Computed values

When the reaction CH3OH* → CH3* + OH* on Ru(0001) precovered with 1.3 dmpd per nm² (1.59 nm² cell, dmpd: 2,4-dimethylpentadienyl) is calculated with r²SCAN+rVV10//rev-vdW-DF2 (remark: the same calculation in rev-vdW-DF2 missed its lab check on clean surfaces' barriers; a structure isn't fully relaxed), the forward barrier E$_{a}$,fwd, referenced to the adsorbed reactant is 1.54 eV, the activation barrier for the back reaction starting from separately adsorbed products is 2.42 eV and the E$_{a}$,app (from the gas-phase reactant) is 0.74 eV.